Crystal  Symmetry  Functional  Density [g/cm³]  Energy above competing phases [meV/atom]  Cohesive energy [eV/atom]  States at Fermi level [per eV per atom]
Th2Rh  I4/mcm  DFT (r2SCAN)  12.21  80  6.37  1.00